Computed values

Within r2SCAN+U, Mg₂Ni₅O₈ (Immm) is found to have a density of 5.56 g/cm³ and a states at Fermi level of 0.183 per eV per atom. Within r2SCAN+U+rVV10, CsVO(OH)2 (Cmcm) is found to have a density of 4.47 g/cm³ and an energy above competing phases of 81 meV/atom. YAl4C4 (P-3m1) was studied in r²SCAN, where its density equals 3.63 g/cm³, its energy above competing phases equals 117 meV/atom, its cohesive energy equals 5.70 eV/atom and its states at Fermi level equals 0.42 per eV per atom. Mn₄PdAg (P4/mmm) was studied in r²SCAN, where its density equals 7.89 g/cm³, its cohesive energy equals 3.50 eV/atom and its states at Fermi level equals 0.579 per eV per atom. Li₁₃Cr₅O₁₈ (C2/c) was studied in r2SCAN+U, where its density equals 3.57 g/cm³ and its energy above competing phases equals 50 meV/atom. Na2LiVO4 (I-42m) was studied in r2SCAN+D3, where its density equals 2.70 g/cm³ and its energy above competing phases equals 56 meV/atom. Within r2SCAN+rVV10, NaLiTe (P63mc) is found to have a density of 3.68 g/cm³, an energy above competing phases of 36 meV/atom and a cohesive energy of 2.88 eV/atom. Sr₂AuO₂I (R-3m) was studied in r2SCAN+rVV10, where its density equals 6.02 g/cm³, its energy above competing phases equals 37 meV/atom and its cohesive energy equals 4.57 eV/atom. Within r2SCAN+rVV10, Ag2CdI4 (R3m) (no spin) is found to have a density of 5.67 g/cm³ and a cohesive energy of 2.32 eV/atom. Within r2SCAN+rVV10, FeVO₃ (Pnma) is found to have a density of 5.04 g/cm³, an energy above competing phases of 56 meV/atom, a cohesive energy of 5.86 eV/atom and a states at Fermi level of 0.35 per eV per atom. SbNS2F6 (C2/m) was studied in r2SCAN+rVV10, where its density equals 3.25 g/cm³, its energy above competing phases equals 68 meV/atom and its cohesive energy equals 3.57 eV/atom. SrPd₅As₃ (Cmcm) was studied in r²SCAN, where its density equals 8.42 g/cm³, its cohesive energy equals 4.07 eV/atom and its states at Fermi level equals 0.375 per eV per atom. Within rev-vdW-DF2, tin(IV) hydride (SnH₄) (I-42m) is found to have a density of 2.50 g/cm³. Hf₂CuAuGa₂ (P-4m2) was studied in GGA-PBE, where its density equals 10.92 g/cm³, its energy above competing phases equals 73 meV/atom, its cohesive energy equals 4.49 eV/atom and its states at Fermi level equals 0.072 per eV per atom. TaVC₂ (R-3m) was studied in r²SCAN, where its density equals 10.52 g/cm³. Within r²SCAN, Na4Mn4P3N (Cmcm) is found to have a density of 3.26 g/cm³ and a cohesive energy of 3.28 eV/atom.